DFT (r2SCAN) gives P at the fcc Cu Σ5 (210)[001] symmetric tilt GB (site of lowest segregation energy, one solute atom per 0.86 nm²) a shortest P-Cu distance from the solute of 2.21 Å, a Bader charge of the P solute of -0.59 e and a Voronoi volume of the P solute of 11.0 Å³.